formula & system & method & remark & zero-point correction to the forward barrier (with hydrogen) [eV] & zero-point correction to the forward barrier (with deuterium) [eV] & zero-point correction to the reverse barrier (with hydrogen) [eV] & zero-point correction to the reverse barrier (with deuterium) [eV] & zero-point correction to the reaction energy (with hydrogen) [eV] & zero-point correction to the reaction energy (with deuterium) [eV] \\
\hline
an O vacancy near the interface of orthorhombic Hf0.5Zr0.5O2(100) on amorphous SiO2 & 0.6 Å into the amorphous SiO2 from interface 1, total charge +1, reaction: H in the O vacancy → the vacancy + H on a nearby anion & DFT (r2SCAN) & one path at one site in one model; only H's modes are counted, with one too many at the saddle; not checked against measurements & 0.006 & 0.004 & -0.056 & -0.040 & 0.062 & 0.044 \\
N-vacancy defect near the interface between Al$_{2}$O$_{3}$ and Al$_{0.25}$Ga$_{0.75}$N(0001) & 4.0 Å into the Al0.25Ga0.75N from interface 1, the Ga face, (0001), of Al0.25Ga0.75N against Al2O3, total charge +2, reaction: H in the N vacancy → the vacancy + H on a nearby anion & DFT (r2SCAN) & one path at one site in one model; the products have a lower arrangement; only H's modes are counted; not checked against measurements & -0.003 & -0.002 & -0.152 & -0.108 & 0.149 & 0.105 \\
O vacancy in the vicinity of the a-InGa$_{3}$Zn$_{2}$O$_{8}$/a-HfO$_{2}$ interface & 0.2 Å into the amorphous HfO2 from interface 1, total charge +2, reaction: H in the O vacancy + H on a nearby anion → the vacancy + H2 & DFT (r2SCAN) & one path at one site in one model; the reactants have a lower arrangement; the products have a lower arrangement; only H's modes are counted; not checked against measurements & -0.097 & -0.068 & -0.039 & -0.028 & -0.058 & -0.041 \\
Si DB (back bonds: 2 Ge, 1 O) near the HfO$_{2}$/SiO$_{2}$/Si$_{0.75}$Ge$_{0.25}$(001) interface (Si$_{0.75}$Ge$_{0.25}$ pseudomorphic to Si) & 0.4 Å into the Si0.75Ge0.25 from interface 4, the lower (001) face of Si0.75Ge0.25 against SiO2, total charge 0, reaction: Si• + HCl → Si-Cl + H & DFT (r2SCAN) & one path at one site in one model; the released atom ends up bonded, not free; only H's modes are counted, with one too many at the saddle; not checked against measurements & -0.091 & -0.064 & -0.057 & -0.040 & -0.034 & -0.024 \\
a Si dangling bond (backed by three O) near the interface of SiO2 on Si0.75Ge0.25(001) strained to Si & 3.6 Å into the amorphous SiO2 from interface 2, total charge 0, reaction: Si-H → bare Si + H on a nearby anion & DFT (r2SCAN) & one path at one site in one model; only H's modes are counted; the same calculation in HSE06 missed its lab check & -0.080 & -0.057 & -0.144 & -0.102 & 0.064 & 0.045 \\
a Si dangling bond (backed by two Si and one O) near the interface of SiO2 on Si(001) & 1.2 Å into the Si from interface 1, total charge -1, reaction: Si-H → bare Si + H in a nearby bond & DFT (r2SCAN) & one path at one site in one model; a carrier stays in the bands, so the reacting atoms have another charge; only H's modes are counted; the same calculation in HSE06 missed its lab check & -0.072 & -0.051 & -0.049 & -0.035 & -0.023 & -0.017 \\
near-interface regular oxygen atom, a-Al$_{2}$O$_{3}$ on a-In$_{3}$GaZn$_{2}$O$_{8}$ & 0.1 Å into the amorphous In3GaZn2O8 from interface 1, total charge +1, reaction: O-H → H on another O, sought towards the channel's middle & DFT (r2SCAN) & one path at one site in one model; only H's modes are counted; not checked against measurements & -0.139 & -0.098 & -0.131 & -0.093 & -0.008 & -0.006 \\
a regular In-O bond near the interface of amorphous Al2O3 on amorphous InGaZnO4 & 3.3 Å into the amorphous InGaZnO4 from interface 2, total charge 0, reaction: In-O + H2 → In-H + H-O & DFT (r2SCAN) & one path at one site in one model; may include a change elsewhere in the stack; the products have a lower arrangement; only H's modes are counted, with one too many at the saddle; not checked against measurements & 0.033 & 0.023 & -0.030 & -0.021 & 0.062 & 0.044 \\
an As dangling bond (backed by one Al, one Ga and one In) near the interface of Al2O3 on As-terminated In0.5Ga0.5As(001) & 1.0 Å into the In0.5Ga0.5As from interface 2, the lower As-terminated (001) face of In0.5Ga0.5As against Al2O3, total charge +1, reaction: As-H + H in a bond of the channel → bare As + H2 & DFT (r2SCAN) & one path at one site in one model; the bonds that change differ from those named; more than one step, with one saddle converged; only H's modes are counted, with one too many at the saddle; not checked against measurements & -0.055 & -0.039 & -0.023 & -0.017 & -0.032 & -0.022 \\
O vacancy in the vicinity of the a-In$_{3}$GaZn$_{2}$O$_{8}$/a-HfO$_{2}$ interface & 0.5 Å into the amorphous In3GaZn2O8 from interface 2, total charge 0, reaction: the O vacancy + H2 → 2 H on its cations & DFT (r2SCAN) & one path at one site in one model; may include a change elsewhere in the stack; a lower spin state wasn't relaxed; only H's modes are counted, with one too many at the saddle; not checked against measurements & -0.094 & -0.067 & -0.056 & -0.040 & -0.038 & -0.027 \\
a Si dangling bond (backed by two Si and one O) near the interface of Al2O3 on Si(001) & 0.6 Å into the Si from interface 1, the upper (001) face of Si against Al2O3, total charge 0, reaction: Si-H → bare Si + H in a nearby bond & DFT (r2SCAN) & one path at one site in one model; more than one step, with one saddle converged; only H's modes are counted; the same calculation in HSE06 missed its lab check & -0.063 & -0.045 & -0.060 & -0.043 & -0.003 & -0.002 \\
a C dangling bond (backed by three C, a C on a Si site of the top layer) near the interface of SiO2 on the polar faces of 4H-SiC (model 4) & 0.9 Å into the 4H-SiC from interface 1, the Si face, (0001), of 4H-SiC against SiO2, total charge 0, reaction: C• + H2O → C-OH + H & DFT (r2SCAN) & one path at one site in one model; only H's modes are counted; not checked against measurements & -0.255 & -0.180 & 0.009 & 0.006 & -0.264 & -0.187 \\
near-interface dangling-bond defect on a Si atom bonded to three other Si atoms, in HfO$_{2}$/SiO$_{2}$ on (001) silicon & 0.6 Å into the Si from interface 4, the lower (001) face of Si against SiO2, total charge 0, reaction: Si-H → H in one of that atom's back bonds & DFT (r2SCAN) & one path at one site in one model; only H's modes are counted; the same calculation in HSE06 missed its lab check & -0.055 & -0.039 & -0.020 & -0.014 & -0.035 & -0.025 \\
an N dangling bond (backed by three Ga) near the interface of Si3N4 on the polar faces of Al0.25Ga0.75N & 0.9 Å into the Al0.25Ga0.75N from interface 2, the N face, (000-1), of Al0.25Ga0.75N against Si3N4, total charge +1, reaction: N-H + H on an anion → bare N + H2 & DFT (r2SCAN) & one path at one site in one model; the end is hardly a minimum; only H's modes are counted; not checked against measurements & -0.227 & -0.161 & -0.016 & -0.011 & -0.212 & -0.150 \\
Si dangling bond back-bonded to one Ge, one O and one Si near the interface of HfO$_{2}$/SiO$_{2}$ on Si$_{0.5}$Ge$_{0.5}$(001) pseudomorphically strained to Si & 0.7 Å into the Si0.5Ge0.5 from interface 1, the upper (001) face of Si0.5Ge0.5 against SiO2, total charge 0, reaction: Si• + H2O → Si-OH + H & DFT (r2SCAN) & one path at one site in one model; the released atom ends up bonded, not free; the products have a lower arrangement; only H's modes are counted, with one too many at the saddle; not checked against measurements & 0.008 & 0.006 & 0.132 & 0.093 & -0.124 & -0.088 \\
O vacancy in the vicinity of the a-In$_{2}$O$_{3}$/a-HfO$_{2}$ interface & 2.4 Å into the amorphous In2O3 from interface 1, total charge +2, reaction: H in the O vacancy + H on a nearby anion → the vacancy + H2 & DFT (r2SCAN) & one path at one site in one model; may include a change elsewhere in the stack; the reactants have a lower arrangement; only H's modes are counted, with one too many at the saddle; not checked against measurements & -0.042 & -0.030 & 0.002 & 0.001 & -0.044 & -0.031 \\
an O vacancy near the interface of amorphous HfO2 on amorphous InGaZnO4 & 1.1 Å into the amorphous HfO2 from interface 1, total charge 0, reaction: the O vacancy + H2 → 2 H on its cations & DFT (r2SCAN) & one path at one site in one model; may include a change elsewhere in the stack; only H's modes are counted, with one too many at the saddle; not checked against measurements & -0.085 & -0.060 & -0.050 & -0.035 & -0.035 & -0.025 \\
near-interface regular oxygen atom, a-SiO$_{2}$ on a-InGaZnO$_{4}$, model no. 2 & 1.8 Å into the amorphous SiO2 from interface 2, total charge +1, reaction: O-H → H on another O, sought towards the channel's middle & DFT (r2SCAN) & one path at one site in one model; only H's modes are counted; not checked against measurements & -0.035 & -0.025 & -0.037 & -0.026 & 0.001 & 0.001 \\
threefold-coordinated Ga with a dangling bond, bonded to two As and one O, near the interface of Al$_{2}$O$_{3}$ on the Ga-terminated GaAs(001) surface & 0.5 Å into the GaAs from interface 2, the lower cation-terminated (001) face of GaAs against Al2O3, total charge 0, reaction: Ga• + H2O → Ga-OH + H & DFT (r2SCAN) & one path at one site in one model; the released atom ends up bonded, not free; the reactants have a lower arrangement; the products have a lower arrangement; only H's modes are counted; not checked against measurements & -0.205 & -0.145 & -0.068 & -0.048 & -0.138 & -0.097 \\
near-interface regular Zn–O bond, a-Al$_{2}$O$_{3}$ on a-InGa$_{3}$Zn$_{2}$O$_{8}$ & 0.5 Å into the amorphous InGa3Zn2O8 from interface 2, total charge 0, reaction: among the atoms of Zn-O + H2O, a step that breaks O-Al, Al-O and O-H and forms In-O, O-Al and O-H & DFT (r2SCAN) & one path at one site in one model; a more direct path may be much lower; only H's modes are counted, with one too many at the saddle; not checked against measurements & -0.095 & -0.067 & -0.094 & -0.067 & -0.001 & -0.001 \\
•N=Si2 center near the interface of Si$_{3}$N$_{4}$ on Si(001) & 3.3 Å into the amorphous Si3N4 from interface 1, total charge 0, reaction: N-H + H′2 → N-H′ + HH′ & DFT (r2SCAN) & one path at one site in one model; only H's modes are counted; not checked against measurements & -0.132 & -0.093 & -0.098 & -0.069 & -0.034 & -0.024 \\
DB_In (back bonds to 2 As + 1 O) near the HfO$_{2}$/InAs interface on the In-terminated (001) face of InAs & 0.3 Å into the InAs from interface 1, the upper cation-terminated (001) face of InAs against HfO2, total charge 0, reaction: In• + HF → In-F + H & DFT (r2SCAN) & one path at one site in one model; the released atom ends up bonded, not free; only H's modes are counted; not checked against measurements & -0.142 & -0.100 & -0.086 & -0.061 & -0.056 & -0.039 \\